Computed values

We ran PET-OMAD-S (machine-learned potential) on In₅N₄As (space group I-4m2, tetragonal) and found that its bulk modulus K is 108 GPa.
We ran PET-OMAD-S (machine-learned potential) on ordered PbGe₀.₅Si₃.₅ (space group R3m, rhombohedral) and found that its bulk modulus K is 65 GPa.
When Cs3RbTe2 (space group P-4m2) is calculated with vdW-DF3-opt1, the bulk modulus K is 12 GPa.
When CaPtZn₂ (space group P4/mmm, tetragonal) is calculated with MACE-MPA-0 (machine-learned potential), the bulk modulus K is 71 GPa.